Calculated properties

## As_Ge substitutional impurity at the NiGe(010)∥Ge(001) interface, 0.78×10¹⁴ per cm²
r2SCAN meta-GGA results
remark: the Fermi level reaches a band edge; an idealized interface; this method failed its lab check
shift of the electron barrier (doped less clean): -0.01 eV

## TiSi₂(010) [Cmcm] on an InN(10-10) substrate
r2SCAN+rVV10 with HSE06 band edges results
remark: this method failed a lab check: a barrier's change between two metals on one substrate
electron barrier: -0.76 eV
hole barrier: 1.44 eV

## CdS(0001)–Tm interface
r2SCAN meta-GGA results
interface energy: -4.72 J/m²

## CaBi2 on AlGaAs2(001)
r2SCAN with HSE06 band edges results
remark: this method failed its lab check
electron barrier: 1.06 eV
hole barrier: 0.68 eV

## Pm-3m FeCo(110) on Pm-3n V3Sb(110)
r2SCAN+rVV10 results
work of separation: 4.98 J/m²
shortest distance across: 2.27 Å
contact potential: 1.17 eV

## substitutional Sn on the Ge/Si site at the CoSi₂(001)/Si₀.₅Ge₀.₅(001) interface, 1.62×10¹⁴ per cm²
r2SCAN meta-GGA results
remark: an idealized interface; this method failed its lab check
shift of the electron barrier (doped less clean): 0.00 eV

## PtTeS/PtTeSe vdW heterojunction
r2SCAN+rVV10 with HSE06 band edges results
remark: this method failed a lab check: barrier for holes
hole barrier from the lower sheet into the upper: 0.669 eV

## Ta₂Te₃(20-1)/Sb₂Te₂Se(0001)
r2SCAN+rVV10 results
remark: this method failed a lab check: work of separation
work of separation: 0.25 J/m²